- Ti2Fe (space group I4/mmm): DFT-r2SCAN lattice constant a 2.974 Å, cell parameter along the c axis 9.532 Å, mass density 5.972 g/cm^3, mean nearest-neighbour distance 2.554 Å, separation of the closest pair of atoms 2.554 Å
- Rb2GeBr2I2 (space group I4/mmm): DFT-PBEsol hole effective mass (harmonic mean over directions) 0.147 mₑ, VRH shear modulus G 6.94 GPa, modulus of elasticity (Hill average) 18.25 GPa, elastic stiffness constant C11 41.44 GPa, elastic stiffness constant C12 7.78 GPa
- Ba2GaBi5 (space group I4mm), neutral Ga vacancy, 32-atom cell, from the pure elements: DFT (LDA) (remark: doubtful: it includes the strain energy of another functional's geometry) defect formation enthalpy ΔH_f 0.30 eV
- ScCu2Si (space group Cmcm), Si-site As, 1 in 8: DFT-r2SCAN D(E) averaged from about 0.4 eV below to about 0.4 eV above E_F 0.371 states/eV per atom
- TaSeTe (space group P3m1), 2D sheet, 1 layer: TM calculated E_g 0.00 eV
- CoIn2, (101) thin film, about 8 Å thick, with Fe for the outermost Co: DFT-r2SCAN spin polarization near E_F -37.78 %, largest on-site spin moment 2.603 μB
- Pt2Cu, (001) thin film, about 11 Å thick, with Pd for the outermost Pt: DFT-r2SCAN D(E) averaged from about 0.2 eV below to about 0.2 eV above E_F 1.107 states/eV per atom
- RbBS3 (space group P21/c), K substituting for Rb, 1 in 8: DFT-PBEsol (remark: doubtful: the cell isn't fully relaxed) energy of substitution 0.10 eV
- WReS4 (space group P-1): r2SCAN+D3(BJ) cell volume per atom 18.6 Å^3/atom
- MnAl6Si2 (space group P-62m): DFT-PBEsol ΔH_f -0.08 eV per atom
- TiNbV (space group P4/nmm), neutral O interstitial, 24-atom cell: DFT-HSE06 D(E) averaged from about 0.4 eV below to about 0.4 eV above E_F 0.925 states/eV per atom
- Mg4NiO5 (space group C2/m): vdW-DF2 (remark: doubtful) CBM effective mass 2.88 mₑ
- YbCeSe3 (space group Cmcm), (110) surface, 7.6 Å film: DFT-HSE06 calculated direct band gap 0.505 eV
- Ge2Sb4STe7 (space group Cm), neutral Te vacancy (site 5 of 7), 42-atom cell, from the pure elements: DFT-HSE06 (remark: doubtful: it includes the strain energy of another functional's geometry) defect formation enthalpy ΔH_f 0.89 eV
- Rh3Zn2Al (space group Cmmm), (010) surface, 6.3 Å film: DFT-HSE06 calculated E_g 0.00 eV
- RaAg2SnSe4 (space group I222), (001)-oriented surface, 8.5 Å film: DFT-HSE06 calculated E_g 1.99 eV
- Nb2CSSe (space group P3m1), 2D sheet, 1 layer: HSE06+D3(BJ) (remark: doubtful) work function Φ 5.08 eV
- Hf2TiIrO8, (010) thin film, about 10 Å thick ({110} on the underlying tetragonal axes), with S for the outermost O: DFT-HSE06 D(E) averaged from about 0.2 eV below to about 0.2 eV above E_F 0.067 states/eV per atom, spin polarization near E_F -100 %, largest on-site spin moment 0.451 μB
- scheelite-type CaMoO4, (001)-oriented surface, 11.3 Å film: DFT-r2SCAN electron affinity (EA) 4.01 eV
- Ti5Ru4Cu (space group P4/m), (110) surface, 14.4 Å film: r2SCAN+SOC work function Φ 3.80 eV
- Ba3Cu2Si4 (space group C2/m): DFT-HSE06 D(E) averaged from about 0.4 eV below to about 0.4 eV above E_F 0.424 states/eV per atom
- HfTe (space group P4/nmm), 2D sheet, 2 layers: r2SCAN+D3(BJ) work function Φ 3.41 eV
- Si2GeSn (space group Ama2): DFT-r2SCAN bulk modulus K 68 GPa
- ZrVS4 (space group Pc), (010)-oriented surface, 6.0 Å film: r2SCAN+SOC largest on-site spin moment 1.211 μB, largest magnitude of the atomic orbital moment μ_L 0.019 μB
- Hf3TaNb2C6 (space group C2/m), (010)-oriented surface, 14.4 Å film: BEEF-vdW (remark: doubtful: it includes the strain energy of another functional's geometry) E_surf 3.37 J/m²
- TaWS4 (space group R3m), S-site As (site 4 of 4), 1 in 16: r2SCAN+D3(BJ) energy of substitution 2.51 eV
- Sc2Pd3Al (space group P-3m1), neutral Sc-on-Pd antisite (next to 3 Al, 6 Pd and 5 Sc), 48-atom cell, from the pure elements: r2SCAN+SOC (remark: doubtful: it includes the strain energy of another functional's geometry) defect formation enthalpy ΔH_f 2.14 eV
- SiO2 (space group P2_12_12_1): GAM ΔH_f -2.64 eV per atom [experiment: SiO2 (α): formation enthalpy -910.7 kJ/mol (single crystal, 298.15 K, calorimetry)]
- antiperovskite Sr3GeO (space group Pnma), Ge-site Si, 1 in 8: DFT-HSE06 calculated largest spacing between adjacent energy levels near the Fermi level 0.734 eV, calculated E_LUMO − E_HOMO 0.734 eV
- Hf2TiNbN4 (space group I-4m2), (100)-oriented surface, 8.8 Å film: DFT-r2SCAN D(E) averaged from about 0.2 eV below to about 0.2 eV above E_F 0.375 states/eV per atom
- TaCo3 (space group I4/mmm), (100)-oriented surface, 3.6 Å film: DFT-PBEsol D(E) averaged from about 0.2 eV below to about 0.2 eV above E_F 1.582 states/eV per atom, spin polarization near E_F -38.40 %, largest on-site spin moment 0.839 μB
- PtAuAg2 (space group C2/m), (010)-oriented surface, 5.6 Å film: DFT-r2SCAN (remark: doubtful) work function Φ 4.54 eV